Formula, Space group, System, Functional, Remark, Result
Al1 Be2 Co3 (10-12) surface, P-3m1, spin polarisation off, r²SCAN, -, surface energy σ 2.78 J/m2
Au3 Pb7 Pt7 Sc3 Sn3 Th3 Zr4, R3m, V_Sn (q = 0), r2SCAN+rVV10, -, vacancy-induced Δμ_tot 0.00 μ_B
Cl1 I1 Pb1, Pnma, -, HSE, -, calculated smallest direct gap 3.59 eV; bandgap calculated with spin–orbit coupling (SOC) 2.77 eV
PdPt3Bi4, P-3m1, (10-10) surface, GGA-PBEsol, -, surface energy σ 0.75 J/m2
Mg1 O6 Zn5, Cm, -, HSE, -, magnetic moment per atom 0.00 Bohr magnetons per atom
ordered W0.5Mo0.5Se2, Pmma, -, r2SCAN+rVV10, -, interlayer sliding barrier 2.85 meV/Å²; interlayer sliding barrier (at the harder gap if there are two) 2.85 meV/Å²
Ga23 Nb5 O48 P1 Zn1, P1, -, r²SCAN, the magnetic order is undecided, largest local moment 0.40 μ_B; magnetisation μ_0M 0.01 T; energetic preference for ferromagnetism over the lowest-lying alternative ordering 0.0 meV per magnetic atom
Cu3 I6 Y1, P-31c, -, r²SCAN, -, cell volume per atom 41.6 Å3/atom
Ba4IrO7, Pc, -, r²SCAN, -, magnetic moment per atom 0.00 Bohr magnetons per atom
ordered Ge0.5Si0.5O2, C2, -, r²SCAN, -, ρ_calc 3.48 g/cm^3; ΔE vs. competing phases 35 meV per atom; cohesive energy per atom 5.70 eV per atom
Ti2RuO6, P42/mnm, -, r²SCAN, -, largest local moment 1.10 μ_B; magnetisation μ_0M 0.00 T; energetic preference for ferromagnetism over the lowest-lying alternative ordering -15 meV per magnetic atom
ordered Ba0.75Sr0.25O, Pm-3m, -, HSE, -, calculated smallest direct gap 3.46 eV
F3 K2 O3 Tc1, P3m1, -, r2SCAN+rVV10, -, ρ_calc 3.64 g/cm^3; cohesive energy per atom 4.55 eV per atom
BaCa9Ir20, P-3m1, -, r²SCAN, -, surface energy of the most stable facet and termination 0.13 J/m2; work function of the most stable termination of the lowest-energy surface 1.49 eV
Al5 Co1 Zr3, P-3m1, -, r²SCAN, -, G 97 GPa; tensile modulus 231 GPa
kesterite Cu2ZnGeS4, I-4, -, r²SCAN, -, G 38 GPa; tensile modulus 98 GPa